GaAl3As3Sb(010) (Cm), film 6.1 angstroms in thickness by PBE0@PBE (remark: doubtful: the step to a band edge, which was taken from another method's bands, may not hold here) -> E_vac − E_CBM 4.5 eV
matlockite-type PbFBr(100), film 6.2 angstroms in thickness by DFT-PBEsol -> E_vac − E_CBM 3.4 eV